DFT results

PBEsol on HSE06 geometries gives the complex formed by a substitutional N impurity at the C site and a substitutional O impurity at the C site (NC–OC) in 4H-SiC (space group P63mc) (polytype: 4H, defect charge: 0, total spin: 1/2, sites: hexagonal C and quasi-cubic C, approx. defect point group: Cs) (remark: this charge is never the stable one) a net spin on all the C atoms of 0.19 electrons, a net spin on all the N atoms of 0.07 electrons, a net spin on all the O atoms of 0.08 electrons and a net spin on all the Si atoms of 0.66 electrons.